Simulation summary

compound  space group  system  method  result
HfZrS3Se  C2/m  -  r2SCAN+D3(BJ)  volume 23 Å³/atom
MgPd2Ag6  C2/m  (001) surface, 6.0 Å film  PBEsol  calculated band gap 0.0 eV
(110) orthorhombic Pt3Ni surface  Pmmm  6.6 Å thick  LDA  calculated band gap 0.0 eV
Cs2CaCdI6  P-3m1  (10-10) surface, 7.1 Å film  r2SCAN  surface energy 0.1 J/m2
trigonal CdZnTe2  P3m1  Sb atom occupying a Te lattice site (next to 1 Cd and 3 Zn), 1/18 substitution  HSE06  calculated widest gap near the Fermi level 1.608 eV; calculated gap between filled and empty levels 0.000 eV
orthorhombic MoW2O8  Amm2  vanadium atom occupying a W lattice site (7-fold site), 1/6 substitution  PBEsol  substitution energy -0.5 eV
cubic PdCuAl2  Fm-3m  Au atom occupying a Pd lattice site, 1/8 substitution  HSE06  substitution energy 1.6 eV
rhombohedral LaYO2  R-3m  Sc atom occupying an Y lattice site, 1/7 substitution  PBEsol  lattice constant a 3.817 Å; lattice constant c 19.15 Å; mean distance from the doped site to its 2 nearest neighbours 2.001 Å; change in volume per atom -0.960 %
Sc3Rh  Pnma  (010) surface, 12.6 Å film  HSE06  work function 3.0 eV
monoclinic In4Se5S3  Cm  -  LDA  volume 23 Å³/atom
tetragonal Y2IrPt3Al4  P-4m2  -  TM  density of states within about 0.4 eV of the Fermi level 0.543 states/eV per atom
(11-20) trigonal HgZn2S3 surface  P3m1  9.7 Å thick  TM  calculated smallest direct gap 1.622 eV
orthorhombic BaGd2CoO5  Immm  -  PBEsol+DMFT  largest lasting moment of a d shell in the paramagnet 2.802 μB; largest instantaneous moment of a d shell 2.846 μB
tetragonal Ba8AgAs5  I-4  -  HSE06  calculated widest gap near the Fermi level 1.519 eV; calculated gap between filled and empty levels 1.519 eV
hexagonal MgZr6Sn  P-6m2  -  PET-OMat-S (machine-learned potential)  volume 22 Å³/atom
monoclinic SnGe3SeTe3  Pm  neutral Se-on-Te antisite defect (site 1 of 3), 32-atom simulation cell  evGW@r2SCAN  calculated widest gap near the Fermi level 0.455 eV; calculated gap between filled and empty levels 0.455 eV